DFT results

Formula  Symmetry  Theory  Remark  Energy per atom referenced to the Cc structure [meV/atom]
stishovite (SiO2)  P42/mnm  DFT-PBEsol  doubtful  60.59